reaction Ru(CH3)Cp(CO)2* → Ru(CH3)(CO)2* + (Cp)* on Ru(0001) precovered with 10.1 H per nm², supercell area of 1.59 nm² | RPBE//rev-vdW-DF2 (remark: the search may have missed a lower arrangement of the layer; DFT didn't follow the whole path; the clean surface's value is doubtful; it binds differently on the clean surface) | change in transition-state energy from the clean surface, with both energies relative to the gas: 0.59 eV